a-InGaO (In:Ga = 1:2), In atom (neighbours O at 2.09, 2.10, 2.14, 2.26 and 2.35 Å; nearest metal Ga at 3.08 Å; 2.47 Å from the defect) at an O vacancy holding one H (charge 0; as H on metal; the missing O was bonded to 1 In and 2 Ga; nearest metals Ga at 1.8 Å, Ga at 1.9 Å, In at 2.5 Å, In at 3.3 Å and Ga at 3.4 Å) | HSE06 on r2SCAN geometries (remark: not checked against measurements; a learned potential made the glass; this method's Ga and In couplings were 30 to 70% too small in two measured radicals; the isotropic part lacks core polarization; this form is never the stable one in HSE06) | a_iso(¹¹⁵In): 679 MHz | smallest-magnitude principal value of the ¹¹⁵In hyperfine tensor: 639 MHz | second-strongest principal hyperfine coupling to the indium-115 nucleus: 641 MHz | principal value of A(¹¹⁵In) with the largest magnitude: 758 MHz
interstitial H in amorphous In-Al oxide (In:Al = 2:1), mean over sites | DD-PBE0 (remark: a learned potential made the glass; not checked against measurements) | lowest barrier for a single proton hop to another O in the +1 charge state: 0.70 eV
tetragonal BaTiO3 in P4mm, interstitial Pt | r2SCAN (remark: the perfect host is probably unstable at 0 K) | d_NN(Pt–O) at q = +4: 1.94 angstrom | d_NN(Pt–O) at q = +3: 1.93 angstrom | d_NN(Pt–O) at q = +2: 2.02 angstrom
amorphous Ga-Zn oxide (Ga:Zn = 5:1), O atom (bonded to 3 Ga; 3.62 Å from the defect) at interstitial H (charge +1; as a hydroxyl; nearest metals Ga at 2.4 Å, Zn at 2.6 Å, Ga at 2.6 Å, Zn at 3.1 Å and Ga at 3.1 Å) | HSE06 on r2SCAN geometries (remark: such values missed their lab check; a learned potential made the glass; includes a lasting rearrangement of the glass) | ¹⁷O quadrupolar coupling constant C_Q: 6.54 MHz